Computed values

[r2SCAN meta-GGA] O vacancy decorated with 2 H atoms in the interfacial region of GeO2 on Ge(001), distance from interface 1 into the amorphous GeO2: 0.4 Å (remark: one site in one model; not checked against measurements): binding energy (positive if bound) relative to 2 separate atoms of interstitial H 5.0 Å into the amorphous GeO2 (Fermi level at the VBM of Ge) = 1.10 eV, binding energy (positive if bound) relative to 2 separate atoms of interstitial H 5.0 Å into the amorphous GeO2 (Fermi level at mid-gap of Ge) = 1.37 eV, binding energy (positive if bound) relative to 2 separate atoms of interstitial H 5.0 Å into the amorphous GeO2 (Fermi level at the CBM of Ge) = 1.29 eV